DFT results

According to r²SCAN, a (100)-oriented surface of monoclinic ordered In$_{0.75}$Ga$_{0.25}$Te$_{0.5}$Se$_{0.5}$ (C2, No. 5) (8.2 Å film) has an EA of 4.46 eV.

At the PBEsol level, a P dopant on a S site (P$_\text{S}$) in rhombohedral ordered ZnS$_{0.5}$Se$_{0.5}$ (R3m, No. 160) (14.3% P) shows an a-axis lattice constant of 3.877 Å, a c-axis length of 19.17 Å, a mean dopant-site bond length (CN = 4) of 2.291 Å and a lattice volume change on a per-atom basis of -0.003 %.

According to PBE, orthorhombic Ru$_2$FeMn$_3$As$_3$ (Amm2, No. 38) has a formation energy per atom of -0.17 eV atom⁻¹.

According to PBEsol, Bi substituting for Hf in HfSiO4 (F-43m) (1 in 4) has a mean dopant-site bond length (CN = 4) of 2.115 Å and a lattice volume change on a per-atom basis of -6.308 %.

According to LDA, monoclinic GaIn$_5$Se$_6$ (Cm, No. 8) has a calculated E$_g$ (direct) of 0.242 eV.

At the PBEsol level, an In dopant on a Pd site (In$_\text{Pd}$) in tetragonal PdIr$_2$ (I4/mmm, No. 139) (under -0.8% of biaxial strain in the (001) plane, 20% In) shows a mean density of states in a window of roughly ±0.4 eV centred on E$_F$ of 1.092 states/eV per atom.

At the WC level, Li2TaNbO6 (R3) shows a volume per atom of 10.6 Å³ per atom.

According to PBE+D3(BJ), a S dopant on a Cl site (S$_\text{Cl}$) in rhombohedral AgCl (R-3m, No. 166) (under +2.4% of biaxial strain in the (111) plane, 1 in 16) has a substitution energy E$_{sub}$ of 1.38 eV.

At the r²SCAN level, the (0001) surface of hcp Co (P63/mmc) (10.1 Å film) shows a net magnetization of 1.82 μB/atom.

At the PBEsol level, a (110)-oriented surface of tetragonal Al$_2$CuCo (P4/mmm, No. 123) (8.1 Å film) shows a nearest-neighbor distance averaged over all atoms of 2.440 Å, a geometric slab thickness excluding atomic radii of 6.252 Å and a shortest nearest-neighbor distance of 2.357 Å.

According to PBEsol, Sb substituting for Se (site 1 of 4) in Cd3Se2Te (P3m1) (8.33% Sb) has an a-axis lattice constant of 4.399 Å, a c-axis length of 21.80 Å, a mean dopant-site bond length (CN = 4) of 2.740 Å and a lattice volume change on a per-atom basis of 0.924 %.

At the r²SCAN+D3(BJ) level, SnPtS2Se2 (Imm2) shows a formation energy per atom of -0.50 eV atom⁻¹.

At the PBE level, monoclinic ordered Sn$_{0.5}$Ge$_{0.5}$O$_2$ (P2/c, No. 13) shows a volume per atom of 10.8 Å³ per atom.

At the LDA level, the (100) surface of TiNiGe2 (Pmn21) (7.7 Å film) (remark: doubtful: it includes the strain energy of another functional's geometry) shows a surface energy of 1.53 J/m².

At the LDA level, a (110)-oriented surface of zinc blende GaSb (F-43m, No. 216) (8.8 Å film) shows a VBM depth below vacuum of 4.65 eV. As measured, the (110) surface of GaSb (F-43m) has an ionisation energy of 4.76 eV (single crystal, (110) face, photoelectric threshold).

At the LDA level, hexagonal TiO (P-6m2, No. 187) (remark: doubtful) shows a mean density of states in a window of roughly ±0.2 eV centred on E$_F$ of 0.036 states/eV per atom.